At the r²SCAN level, boron at the coincidence-lattice interface of rhodium (111) with the oxygen-terminated (0001) face of α-quartz SiO2 (one solute atom per 0.81 nm², with SiO2 strained -1.5% and -1.5% to fit a 13:4 surface-cell match at 13.9° rotation) (remark: not checked against measurements; an idealized interface, with no sites tried inside the SiO2; a lower, rearranged form isn't counted; the host has moments that may be an artifact; the fracture surfaces are metastable; the bare oxygen-rich face may have a lower form) shows an E_seg^FS, interstitial solute from bulk Rh to the Rh fracture surface (negative = bound) of -1.54 eV.